Computed values

With hybrid DFT (HSE06), we obtain for CsZrF5 (P4/mmm, #123) a calculated least direct gap of 8.23 eV.
Calculations on CsAsF6 (cesium hexafluoroarsenate) (R-3m, #166) with DFT (r2SCAN) yield an electronic permittivity by r2SCAN of 1.96.
Calculations on CaHfPt2Sb2 (P-4m2, #115) (gap: HSE06, wavelength: 589, thickness: 500) with r²SCAN with independent particles and HSE06's gap, where absorption reaches 1 per μm (remark: by direct transitions alone, 0.18 eV above the indirect gap) yield a photon energy at which absorption reaches 1 per μm of 1.11 eV.
Calculations on CoF4 (cobalt tetrafluoride) (Cmc21, #36) with DFT (r2SCAN) yield a formation energy of -1.7 eV/atom.
With DFT (r2SCAN), we obtain for LiCuF4 (P21212, #18) a formation energy of -2.2 eV/atom.
With mBJ, we obtain for Tl2Hg3Se4 (C2/c, #15) a calculated excess of the least direct gap over the band gap in mBJ of 0.14 eV.
With hybrid DFT (HSE06), we obtain for Ba2PbHfO6 (R-3, #148) a formation energy of -2.6 eV/atom.
With DFT (r2SCAN), we obtain for Zr5SiSb3 (P63/mcm, #193) a volume of 21 Å³/atom.
Calculations on MoPdP8 (P-31c, #163) with a learned potential, on a structure that the potential relaxed and DFT didn't yield a volume by a learned potential, on a structure that it relaxed and DFT didn't of 15.14 Å³ per atom, a formation energy by a learned potential, on a structure that it relaxed and DFT didn't of -0.331 eV per atom and an energy above rivals by a learned potential, on a structure that it relaxed and DFT didn't of 7 meV per atom.
With r²SCAN+U, we obtain for Ba2FeTaO6 (barium iron tantalate) (Fm-3m, #225) a shear modulus of 95 GPa and a Young's modulus of 239 GPa.
Calculations on GdIrB4 (Cmmm) with DFT (r2SCAN) yield a formation energy of -0.6 eV/atom.
With r²SCAN+rVV10, we obtain for Na3CrO4 (I-42m, #121) (remark: the magnetic order is undecided) a magnetic moment of 0.1 μB/atom.
With r²SCAN+rVV10, we obtain for Ruddlesden–Popper Cs3Pb2Br7 a formation energy of -1.6 eV/atom.
Calculations on Na2CuSiO4 (Pc, #7) with DFT (r2SCAN) (remark: the magnetic order is undecided) yield a magnetic moment of 0.1 μB/atom.
With hybrid DFT (HSE06), we obtain for Ra2BaWO6 (R-3, #148) a calculated least direct gap of 4.28 eV.
With DFT (r2SCAN), we obtain for TaNiP2 (Pnma, #62) a magnetic moment of 0.0 μB/atom.
Calculations on Nb4GeAs3 (C2, #5) with DFT (r2SCAN) yield a bulk modulus of 167 GPa.
With r²SCAN+D4, we obtain for PSOF7 (P1, #1) (no spin) a density of 2.42 g/cm³.
Calculations on MoReOs (Ama2) with DFT (r2SCAN) yield a volume of 15 Å³/atom.
Calculations on antiperovskite Mn3SnN with DFT (r2SCAN) yield a volume of 14 Å³/atom.
With DFT (PBE), we obtain for Sc3OsC4 (Immm) a bulk modulus of 191 GPa.
Calculations on EuIrGaSn (C2/m) with DFT-LDA yield a largest atomic moment of 6.61 μB, a magnetisation of 0.99 T, a size of the spin polarisation at Fermi level of 44 % and a lead of parallel spins over the best other order of 4 meV per magnetic atom.
Calculations on CuIn3SnP4 (R3m, #160) with r²SCAN+rVV10 yield a volume of 26 Å³/atom.
Calculations on CoH2F4(HF2) (P-1, #2) with r²SCAN+U yield a volume of 12 Å³/atom.